Calculations on the monoclinic ordered In0.5Ga1.5NSb (010) surface in Cm (5.7 Å film) with DFT-HSE06 yield an electron affinity (EA) of 4.0 eV.

With HSE06+D3, we obtain for a 2D slab of monoclinic BiRhBr6 in C2 (2 layers) a calculated bandgap energy of 2.6 eV.

Calculations on a niobium substitutional on titanium in tetragonal ordered Hf0.5Zr0.25Ti0.25O2 in P-42m (1 in 4) with PBEsol+DMFT yield a largest long-lived d-shell local moment in the paramagnetic state of 0.910 μB and a largest instantaneous d-shell moment m_inst of 1.512 μB.

With DFT-PBEsol, we obtain for Ag substituting for Zr in Al4Zr2C5 in R-3m (1 in 6) a substitution energy E_sub of 6.8 eV.

Calculations on a neutral nickel-on-lanthanum antisite defect in tetragonal La2PdNi3Ga4 in P-4m2 (30-atom cell, from the pure elements) with DFT-r2SCAN yield a formation enthalpy of 3.8 eV.

Experiment gives undoped YCuO2 (phase not stated) an optical gap of 3.5 eV. With DSH, we obtain for an arsenic substitutional on oxygen in 2H-YCuO2 in P63/mmc (1 in 16) (remark: doubtful: the run may have ended in a false, metastable or unconverged electronic or spin state) a calculated largest gap near E_F of 0.393 eV, a calculated occupied-unoccupied gap of 0.000 eV and a highest spin magnetic moment among all atomic sites of 0.587 μB.

With DFT-PBEsol, we obtain for GdScCu8Ga2 in P-4m2 a density of electronic states g(E) within roughly 0.4 eV on either side of the Fermi level of 0.241 states/eV per atom, a spin polarisation in the vicinity of the Fermi level of -2.26 % and a highest spin magnetic moment among all atomic sites of 6.787 μB.

Calculations on the neutral silicon vacancy (site 2 of 3) in tetragonal Zr2CoPt3Si4 in P-4m2 (40-atom cell) with DFT-r2SCAN (remark: doubtful) yield a density of electronic states g(E) within roughly 0.4 eV on either side of the Fermi level of 0.357 states/eV per atom, a spin polarisation in the vicinity of the Fermi level of 8.01 %, a total magnetization of the cell of 1.418 μB and a highest spin magnetic moment among all atomic sites of 0.824 μB.